Hg2ZnSe3 [P3m1], under 8 GPa; DFT (PBEsol) (remark: without LO-TO splitting); highest zone-center phonon: 252 cm⁻¹
CdGePSb [I212121]; DFT (r2SCAN) (remark: without LO-TO splitting); highest zone-center phonon: 330 cm⁻¹
LaHS2 [P21/m], -1% uniaxial strain along [100]; DFT (PBEsol) (remark: without LO-TO splitting); highest zone-center phonon: 2558 cm⁻¹
CrB-type YSi, uniaxial strain ∥ [010]: -4.5%, transverse dimensions constant; optPBE-vdW (remark: without LO-TO splitting); highest zone-center phonon: 361 cm⁻¹
ZnAgCl3 [P-31m]; SevenNet-0 (machine-learned potential) (remark: without LO-TO splitting); highest zone-center phonon: 234 cm⁻¹
Cu2InAlSe4 [I-4], (001) plane strained biaxially by +1.5%; hybrid DFT (HSE06) (remark: without LO-TO splitting); highest zone-center phonon: 347 cm⁻¹
Sn3SSe5 [P3m1]; rVV10 (remark: without LO-TO splitting); highest zone-center phonon: 281 cm⁻¹
Co2RhAl3 [Cmmm]; DFT (r2SCAN) (remark: without LO-TO splitting); highest zone-center phonon: 393 cm⁻¹
YIrCoO6 [P312]; MACE-MPA-0 (machine-learned potential) (remark: not the ground state; without LO-TO splitting); highest zone-center phonon: 657 cm⁻¹
TiPtCuIn [F-43m], at the lattice parameters of TiNiCuIn; hybrid DFT (HSE06) (remark: without LO-TO splitting); highest zone-center phonon: 253 cm⁻¹
Ti4ZnCoN2 [Amm2], (010) plane strained biaxially by -2.4%; PET-OMat-S (machine-learned potential) (remark: without LO-TO splitting); highest zone-center phonon: 632 cm⁻¹
YGeBi [Cmcm]; DFT (PBEsol) (remark: without LO-TO splitting); highest zone-center phonon: 182 cm⁻¹
La4Cu3Zn [P4/mmm], under 8 GPa; PET-OMat-S (machine-learned potential) (remark: without LO-TO splitting); highest zone-center phonon: 146 cm⁻¹
Zn2MoO5 [C2], under 6 GPa; DFT (r2SCAN) (remark: without LO-TO splitting); highest zone-center phonon: 848 cm⁻¹
Sc4PdAg [Cmmm]; hybrid DFT (HSE06) (remark: without LO-TO splitting); highest zone-center phonon: 235 cm⁻¹
Sc2AsO2 [I4/mmm]; SevenNet-l3i5 (machine-learned potential) (remark: without LO-TO splitting); highest zone-center phonon: 537 cm⁻¹